According to transition-state theory on RPBE//r2SCAN+rVV10, the etch step SF6(g) → 2 F (each on 1 Si) + SF4 (near the surface, with no covalent bond to it), with the surface's Si-Si parted (SF6 breaking its S-F bond) on bare Si(111)-(2×2) with adatoms and rest atoms (periodic surface cell, 1.54 nm² in area) (remark: not checked against measurements) has a log10 of the rate per vacant site in s⁻¹ for barrier crossing from the gas phase, 1 Torr and 25 °C of -1.9, a log10 of the rate per vacant site in s⁻¹ for barrier crossing from the gas phase, 1 Torr and 250 °C of 0.5 and a log10 of the rate per vacant site in s⁻¹ for barrier crossing from the gas phase, 1 Torr and 600 °C of 2.1.